Calculated properties

| Compound | Case | Theory | Remark | Transition-state Bader charge of the reacting Si atom [e] | Transition-state Bader charge of the reacting H atom [e] |
|---|---|---|---|---|---|
| a-SiO2 slab with 4.1 surface OH per nm² | reaction C2H3O2* + H* → AcOH at a full inhibitor layer of acetic acid (bound by AcOH + OH* → C2H3O2* + H2O; 3.4 per nm²), in-plane cell area 1.45 nm² | r2SCAN+rVV10 | one patch of a glass that a learned potential made; the slab has a lower form | 3.35 | 0.65 |